DFT results

When CaBiO2I (I4mm, No. 107) is calculated with at 0 K, r2SCAN+rVV10, the largest clamped electro-optic coefficient is 8.24 pm/V, the max. n³r^S is 91.5 pm/V and the best-direction ratio of clamped n³r to the dielectric constant along the field is 5.56 pm/V. When LiBaAgS2 (P3m1, No. 156) is calculated with at 0 K, r2SCAN+rVV10, the largest clamped electro-optic coefficient is 4.49 pm/V, the max. n³r^S is 55.3 pm/V and the best-direction ratio of clamped n³r to the dielectric constant along the field is 4.72 pm/V. We ran at 0 K, the Pockels tensor on CsAgI2 (Cmcm, No. 63) and found that its largest clamped electro-optic coefficient is 0.00 pm/V, its maximum ratio of clamped n³r to the dielectric constant in the field direction is 0.00 pm/V and its n³r^S in the optimum orientation is 0.0 pm/V. When WB2O6 (C2/c) is calculated with at 0 K, the Pockels tensor, the largest clamped electro-optic coefficient is 0.00 pm/V, the best-direction ratio of clamped n³r to the dielectric constant along the field is 0.00 pm/V and the max. n³r^S is 0.00 pm/V. When Ba3Ti3O6(BO3)2 (P31m) is calculated with at 0 K, r2SCAN, the largest clamped electro-optic coefficient is 27.09 pm/V, the max. n³r^S is 258.9 pm/V and the best-direction ratio of clamped n³r to the dielectric constant along the field is 11.49 pm/V. We ran at 0 K, r2SCAN+rVV10 on Mg3TaON3 (Cm) and found that its largest clamped electro-optic coefficient is 158.90 pm/V, its n³r^S in the optimum orientation is 2975.5 pm/V and its maximum ratio of clamped n³r to the dielectric constant in the field direction is 21.79 pm/V. When WO3 (R3, No. 146) is calculated with at 0 K, r2SCAN, the largest clamped electro-optic coefficient is 55.76 pm/V, the max. n³r^S is 678.1 pm/V and the best-direction ratio of clamped n³r to the dielectric constant along the field is 21.32 pm/V. We ran at 0 K, r2SCAN+rVV10 on PbGeS3 (P2_1, No. 4) and found that its largest clamped electro-optic coefficient is 10.13 pm/V, its n³r^S in the optimum orientation is 178.3 pm/V and its maximum ratio of clamped n³r to the dielectric constant in the field direction is 10.40 pm/V. When CsAu(IO3)4 (C2, No. 5) is calculated with at 0 K, r2SCAN, the largest clamped electro-optic coefficient is 16.27 pm/V, the max. n³r^S is 109.7 pm/V and the best-direction ratio of clamped n³r to the dielectric constant along the field is 11.62 pm/V. When BaTiO3 (Cmc2_1, No. 36) is calculated with at 0 K, r2SCAN+rVV10, the largest clamped electro-optic coefficient is 26.30 pm/V, the n³r^S in the optimum orientation is 313.4 pm/V and the maximum ratio of clamped n³r to the dielectric constant in the field direction is 2.14 pm/V. When LiGaSiTe4 (I-4, No. 82) is calculated with at 0 K, r2SCAN, the largest clamped electro-optic coefficient is 5.98 pm/V, the max. n³r^S is 111.5 pm/V and the best-direction ratio of clamped n³r to the dielectric constant along the field is 12.05 pm/V. We ran at 0 K, r2SCAN on RbH2IBr2 (Cm, No. 8) and found that its largest clamped electro-optic coefficient is 13.12 pm/V, its max. n³r^S is 68.6 pm/V and its maximum ratio of clamped n³r to the dielectric constant in the field direction is 6.36 pm/V. When Tl3V5O14 (P31m) is calculated with at 0 K, r2SCAN, the largest clamped electro-optic coefficient is 11.61 pm/V, the maximum ratio of clamped n³r to the dielectric constant in the field direction is 5.86 pm/V and the n³r^S in the optimum orientation is 120.8 pm/V. When Li4MoO5 (Cc, No. 9) is calculated with at 0 K, r2SCAN, the largest clamped electro-optic coefficient is 13.88 pm/V, the max. n³r^S is 113.3 pm/V and the maximum ratio of clamped n³r to the dielectric constant in the field direction is 4.99 pm/V. When ScTaO3F2 (C2/c, No. 15) is calculated with at 0 K, the Pockels tensor, the largest clamped electro-optic coefficient is 0.00 pm/V, the maximum ratio of clamped n³r to the dielectric constant in the field direction is 0.00 pm/V and the n³r^S in the optimum orientation is 0.0 pm/V. When KAu(BrO3)4 (P1, No. 1) is calculated with at 0 K, r2SCAN, the largest clamped electro-optic coefficient is 6.84 pm/V, the max. n³r^S is 35.4 pm/V and the best-direction ratio of clamped n³r to the dielectric constant along the field is 7.14 pm/V. We ran at 0 K, r2SCAN on Zn2TiO4 (Cc, No. 9) and found that its largest clamped electro-optic coefficient is 39.02 pm/V, its n³r^S in the optimum orientation is 460.1 pm/V and its maximum ratio of clamped n³r to the dielectric constant in the field direction is 5.11 pm/V. When NaWNF4 (Cc, No. 9) is calculated with at 0 K, r2SCAN, the largest clamped electro-optic coefficient is 15.47 pm/V, the n³r^S in the optimum orientation is 91.8 pm/V and the maximum ratio of clamped n³r to the dielectric constant in the field direction is 13.13 pm/V. We ran at 0 K, r2SCAN+rVV10 on KBiP2S6 (Pc, No. 7) and found that its largest clamped electro-optic coefficient is 22.98 pm/V, its n³r^S in the optimum orientation is 354.9 pm/V and its maximum ratio of clamped n³r to the dielectric constant in the field direction is 17.72 pm/V. We ran at 0 K, r2SCAN+rVV10 on wurtzite MgTe and found that its largest clamped electro-optic coefficient is 0.65 pm/V, its max. n³r^S is 7.3 pm/V and its best-direction ratio of clamped n³r to the dielectric constant along the field is 0.97 pm/V. We ran at 0 K, r2SCAN on α-Si3N4 and found that its largest clamped electro-optic coefficient is 0.14 pm/V, its n³r^S in the optimum orientation is 1.1 pm/V and its maximum ratio of clamped n³r to the dielectric constant in the field direction is 0.14 pm/V. When zinc-blende InP (F-43m) is calculated with at 0 K, r2SCAN, the largest clamped electro-optic coefficient is 2.94 pm/V, the max. n³r^S is 89.1 pm/V and the best-direction ratio of clamped n³r to the dielectric constant along the field is 7.03 pm/V. We ran at 0 K, r2SCAN+rVV10 on K2PbH2S3 (P1, No. 1) and found that its largest clamped electro-optic coefficient is 37.38 pm/V, its n³r^S in the optimum orientation is 355.5 pm/V and its maximum ratio of clamped n³r to the dielectric constant in the field direction is 20.36 pm/V. We ran at 0 K, r2SCAN+rVV10 on Cd(OH)Br (P3m1, No. 156) and found that its largest clamped electro-optic coefficient is 6.02 pm/V, its max. n³r^S is 40.5 pm/V and its best-direction ratio of clamped n³r to the dielectric constant along the field is 6.78 pm/V. We ran at 0 K, r2SCAN on CsBa(CO3)F (P-6m2, No. 187) and found that its largest clamped electro-optic coefficient is 4.28 pm/V, its n³r^S in the optimum orientation is 17.2 pm/V and its maximum ratio of clamped n³r to the dielectric constant in the field direction is 2.08 pm/V. We ran at 0 K, r2SCAN on Ag2HgI4 (I-42m, No. 121) and found that its largest clamped electro-optic coefficient is 12.55 pm/V, its n³r^S in the optimum orientation is 136.7 pm/V and its maximum ratio of clamped n³r to the dielectric constant in the field direction is 17.23 pm/V. We ran at 0 K, r2SCAN+rVV10 on HgCdSiTe4 (Pc, No. 7) and found that its largest clamped electro-optic coefficient is 8.20 pm/V, its n³r^S in the optimum orientation is 245.2 pm/V and its maximum ratio of clamped n³r to the dielectric constant in the field direction is 18.32 pm/V. When ZnCN2 (I-4m2) is calculated with at 0 K, r2SCAN, the largest clamped electro-optic coefficient is 2.03 pm/V, the max. n³r^S is 9.0 pm/V and the best-direction ratio of clamped n³r to the dielectric constant along the field is 0.91 pm/V. When Ca3(BH4)3As (P-43m, No. 215) is calculated with at 0 K, r2SCAN, the largest clamped electro-optic coefficient is 0.95 pm/V, the n³r^S in the optimum orientation is 8.9 pm/V and the maximum ratio of clamped n³r to the dielectric constant in the field direction is 1.00 pm/V. When CsCO2N4 (P-1, No. 2) is calculated with at 0 K, the Pockels tensor, the largest clamped electro-optic coefficient is 0.00 pm/V, the maximum ratio of clamped n³r to the dielectric constant in the field direction is 0.00 pm/V and the n³r^S in the optimum orientation is 0.0 pm/V. We ran at 0 K, r2SCAN+rVV10 on CsAlSbI7 (P3m1, No. 156) and found that its largest clamped electro-optic coefficient is 13.20 pm/V, its max. n³r^S is 112.6 pm/V and its best-direction ratio of clamped n³r to the dielectric constant along the field is 16.04 pm/V. We ran at 0 K, r2SCAN+D4 on LuBiO3 (R3c) and found that its largest clamped electro-optic coefficient is 20.39 pm/V, its max. n³r^S is 233.7 pm/V and its best-direction ratio of clamped n³r to the dielectric constant along the field is 7.87 pm/V.